{"compound": "single Mn atom adsorbed on Ag(111) at a biaxial strain of −1.5%", "method": "r2SCAN+rVV10", "shortest distance to an Ag atom at the most stable adsorption site [Å]": 2.67, "adatom height at the lowest-energy site, relative to the outermost atom of the clean surface [Å]": 2.06, "q_Bader at the most stable adsorption site [e]": 0.56, "Hirshfeld spin moment (absolute value) of the adsorbed atom at its global-minimum adsorption site [μ_B]": 5.06, "relative energy of the hcp site with respect to the fcc site [eV]": 0.007}